First-principles data

MS1 gives a 2D sheet of monoclinic AsP [P2_1/m] (4L) a VBM depth below vacuum of 4.99 eV.

TM gives the (1 0 0) orthorhombic CsAuS surface [Cmcm] (10.4 Å slab) a VBM depth below vacuum of 4.05 eV.

DFT-HSE06 predicts that the (1 0 0) tetragonal Na2HgSe2 surface [I4/mmm] (10.6 Å slab) has a VBM depth below vacuum of 4.47 eV.

DFT-HSE06 predicts that a 2D sheet of rhombohedral CaGe2As2 [R-3m] (3L) has a VBM depth below vacuum of 3.76 eV.